DFT results

At the RPBE level, Re migration along the hcp Ru (11$\bar{2}$1)[1$\bar{1}$00] symmetric tilt GB (remark: the same calculation in r2SCAN missed its lab check) shows a segregation energy referenced to the solute's lowest-energy site in bulk Ru (negative values favor segregation) of -0.04 eV.